Crystal	Symmetry	Case	Theory	Remark	Result	experiment
tetragonal ZnCuMg$_{6}$	No. 139	-	r²SCAN	-	bulk resistivity at room temperature 6.4 μΩ cm	-
orthorhombic ordered Sn$_{0.25}$Ge$_{0.5}$Si$_{0.25}$O$_{2}$	No. 65	-	r²SCAN	-	formation energy from the elements -2.03 eV/atom	-
InB3N4	P-43m	-	PBEsol	-	electron band mass 0.93 m_0	-
Bi1 F4 Fr2 H2 Rb1	I4/mmm	-	PET-MAD-S 1.6 (machine-learned potential)	doubtful: the cell and its end members may not have kept one structure	formation energy referenced to the Fm$\bar{3}$m phases of Fr$_{2}$RbBiF$_{6}$ and Fr$_{2}$RbBiH$_{6}$ 31.91 meV/atom	-
monoclinic PdMoSe$_{4}$	No. 14	-	PBEsol	-	calculated electronic band gap 0.00 eV	-
trigonal SnAl$_{2}$ZnO$_{6}$	No. 164	+1.6% (0001) biaxial strain	HSE06+D3(BJ)	-	calculated electronic band gap 0.40 eV	-
trigonal Cu$_{2}$Mg$_{2}$Ca$_{3}$As$_{4}$	No. 164	-	PET-OMAD-S (machine-learned potential)	-	atomic volume 20.8 Å^3/atom	-
cubic ZnPtAuSc	No. 216	-	LAK	-	electronic density of states near the Fermi level (within about 0.2 eV) 0.430 states/eV per atom; average Fermi velocity 8.480 10⁵ m/s	-
tetragonal ordered Na$_{0.5}$Li$_{0.5}$ScSe$_{2}$	No. 82	-	DD-RSH-CAM	-	calculated min. direct gap 4.637 eV	-
orthorhombic ordered Cs$_{0.25}$Rb$_{0.25}$Li$_{0.5}$I	No. 44	-2% (100) biaxial strain	r²SCAN	-	d$_{max}$ from Cs to its first coordination shell 4.789 Å; ε$_{zz}$ (z normal to the (100) plane) 1.594 %	-
YSc2InP	P4/mmm	-	PBEsol	-	electronic density of states near the Fermi level (within about 0.4 eV) 0.494 states/eV per atom; maximum zone-centre phonon frequency ω$_{max}$ of the modelled cell 494.3 cm-1	-
monoclinic RuW$_{3}$CN	No. 5	-	optB88-vdW	-	calculated electronic band gap 0.00 eV	-
tetragonal Co$_{2}$LuGe$_{2}$	No. 139	uniaxial [001] strain of -1.5%	r²SCAN	-	min. optical phonon freq. at Γ (imag. as negative) 106.6 cm-1	-
orthorhombic ordered Ba$_{0.5}$Sr$_{0.5}$Ru$_{2}$P$_{2}$	No. 65	-	MS-B86bl	-	atomic volume 19.4 Å^3/atom	-
ZnGeN2	R-3m	+2% biaxial strain in the (10-10) plane	r²SCAN	-	strain energy E$_{s}$ 9.443 meV/atom; mean in-plane stress σ$_{∥}$ (positive = tensile) 7.974 GPa	-
rhombohedral BaCN$_{2}$	No. 166	-	LC-ωPBE	-	calculated electronic band gap 9.19 eV	-
PdZnSb2	P-3m1	-	PBEsol	-	directionally averaged resistivity–mean free path product 13.44 10⁻¹⁶ Ω m²; ab-plane ρ × λ 12.44 10⁻¹⁶ Ω m²; out-of-plane (c-axis) ρλ product 16.02 10⁻¹⁶ Ω m²; ν$_{H}$ 0.347; aggregate compressional wave velocity V$_{P}$ 3.904 km s⁻¹; transverse sound velocity v$_{t}$ of the polycrystalline aggregate 1.889 km s⁻¹	-
wurtzite MgSe	P63mc	-1% biaxial strain in the (0001) plane	r²SCAN	-	unit-cell edge length a 4.180 Å; c-axis length 6.874 Å; crystal density 3.297 g/cm^3; nearest-neighbor distance averaged over all atoms 2.562 Å; minimum distance from Se to its nearest neighbors 2.562 Å; d$_{max}$ from Se to its first coordination shell 2.577 Å	unstrained MgSe (halite type, Fm-3m): density = 4.27 g/cm³; unstrained MgSe (hexagonal, P63mc): a = 4.145, c = 6.723 Å
orthorhombic InIr$_{2}$Zr	No. 47	-	PBEsol	-	formation energy from the elements -0.55 eV/atom	-
trigonal Ni$_{2}$TiLaGe$_{2}$	No. 164	-	PBEsol	-	atomic volume 16.9 Å^3/atom	-
tetragonal GaCu$_{2}$BS$_{4}$	No. 82	uniaxial [100] strain of +3%	PET-OMAD-S+D3(BJ) (machine-learned potential)	-	atomic volume 15.6 Å^3/atom	-
monoclinic BeBaGeO$_{4}$	No. 8	-	PBEsol	-	min. optical phonon freq. at Γ (imag. as negative) -47.58 cm-1	-
Zr2CoSi2	Immm	-	HSE06	-	min. optical phonon freq. at Γ (imag. as negative) 162.0 cm-1	-
tetragonal Ti$_{4}$As$_{5}$	No. 87	-	HSE06	without LO-TO splitting	highest Γ-point phonon frequency 285 cm-1	-